We ran PBEsol on HSE06 geometries on In on Zn's site next to a vacancy of Zn in wurtzite ZnO (P63mc) (charge +1, spin 1, about Cs symmetry, nucleus: Zn with 4 O at 1.93 to 2.02 Å, 2.02 Å from the atom with the most spin, mean of 2 alike) (remark: the isotropic part lacks core polarization) and found that its ⁶⁷Zn Fermi contact parameter a is -7.37 MHz and its ⁶⁷Zn anisotropic hyperfine constant b (A∥ = a + 2b) is 1.05 MHz.